Within PBEsol on HSE06 geometries, a gallium substitutional next to an aluminum substitutional in Si-I (charge -1, spin 1/2, about C3v symmetry, nucleus: Si with 4 Si at 2.35 to 2.36 Å, 3.71 Å from the atom with the most spin, mean of 3 alike) (remark: the isotropic part lacks core polarization) is found to have an isotropic ²⁹Si hyperfine coupling a of -17.9 MHz and an axial ²⁹Si hyperfine coupling b (A∥ = a + 2b) of -3.97 MHz.